DFT results

Nb4FeP (space group P4/mcc) by v2-sregTM -> density of states N(E) averaged over approximately E_F ± 0.4 eV 0.945 states/eV per atom
TiCoNiAl (space group F-43m) by MS-B86bl -> density of states N(E) averaged over approximately E_F ± 0.4 eV 0.863 states/eV per atom
In4SbSe3 (space group I4/mmm), Sb_Se^{0} (site 2 of 2), 32-atom cell by DFT-HSE06 -> density of states N(E) averaged over approximately E_F ± 0.4 eV 0.277 states/eV per atom
Sn4S6SeTe (space group P3m1), V_S^{0} (site 5 of 6), 36-atom cell by DFT (LDA) -> density of states N(E) averaged over approximately E_F ± 0.4 eV 0.167 states/eV per atom
ZrVTe4, neutral Zr vacancy in a sheet, 36-atom cell by GAM -> density of states N(E) averaged over approximately E_F ± 0.4 eV 0.652 states/eV per atom, electron spin polarization in an energy window around E_F 47.16 %, total spin moment per cell 8.476 μ_B, maximum local spin moment 1.882 μ_B
Ti3NiAg2Al15 (space group Cm) by HSEsol -> density of states N(E) averaged over approximately E_F ± 0.4 eV 0.349 states/eV per atom, alloy formation enthalpy from the R3m parent compounds TiNiAl5 and TiAgAl5 12.49 meV per atom
Ba3Pt3Ga (space group P-1) by DFT-r2SCAN -> density of states N(E) averaged over approximately E_F ± 0.4 eV 0.427 states/eV per atom
L12 PdCu3 (space group Pm-3m), Ge_Cu, 1 in 24 by DFT-HSE06 -> density of states N(E) averaged over approximately E_F ± 0.4 eV 0.195 states/eV per atom
Sc3C2 (space group R-3c) by DFT-HSE06 -> density of states N(E) averaged over approximately E_F ± 0.4 eV 0.545 states/eV per atom
Ca2RuRh3Si4 (space group P-4m2), V_Ca^{0}, 30-atom cell by DFT-r2SCAN -> density of states N(E) averaged over approximately E_F ± 0.4 eV 0.391 states/eV per atom
In6Al5GeP10Sb2 (space group Cm), close pair by DFT-HSE06 -> density of states N(E) averaged over approximately E_F ± 0.4 eV 0.097 states/eV per atom
L12 Ni3Fe (space group Pm-3m) by DFT-r2SCAN -> density of states N(E) averaged over approximately E_F ± 0.4 eV 0.611 states/eV per atom, electron spin polarization in an energy window around E_F -62.25 %, maximum local spin moment 3.140 μ_B [measured: ordered moment 3.1 μB (single crystal, for Fe, 300 K, atomically ordered, neutron scattering)]
Ca3Pd2Au7 (space group C2/m), Zr_Ca (20-fold site), 1 in 9 by DFT-HSE06 -> density of states N(E) averaged over approximately E_F ± 0.4 eV 0.363 states/eV per atom
Sc4Sn3 (space group I-43d), Sc_i^{0}, 28-atom cell by SCAN -> density of states N(E) averaged over approximately E_F ± 0.4 eV 0.722 states/eV per atom
VMo (space group Pmmn) by LDA (VWN) -> density of states N(E) averaged over approximately E_F ± 0.4 eV 0.867 states/eV per atom
disilicon carbide (space group Cm), S_C (site 1 of 4), 1 in 12 by DFT-HSE06 -> density of states N(E) averaged over approximately E_F ± 0.4 eV 0.025 states/eV per atom